First-principles data

bare Ru(0001) slab, reaction Ru(chd)(CO)3 → Ru(chd)(CO)2* + CO* (Ru(chd)(CO)3 = tricarbonyl(1,3-cyclohexadiene)ruthenium) at a full inhibitor layer of bis(dimethylamino)dimethylsilane (bound by SiMe2(NMe2)2 → SiC6H17N2* + ½ H2; 1.9 per nm²), 1.57 nm² surface unit cell | optB88-vdW//r²SCAN+rVV10 (remark: not checked against measurements; the inhibitors move aside, over an unknown barrier) | reaction energy to the adsorbed products, relative to the separated reactants: -2.33 eV
bare Mo(110) slab, reaction [CH3S]* + MoCl5 → Cl* + [CH3S]MoCl4 at a full inhibitor layer of methanethiol (bound by MeSH → CH3S* + ½ H2; 7.8 per nm²), 1.54 nm² surface unit cell | rev-vdW-DF2//r²SCAN+rVV10 (remark: not checked against measurements; the separated products may be too high) | reaction energy to the fully separated products, referenced to the separated reactants: -0.39 eV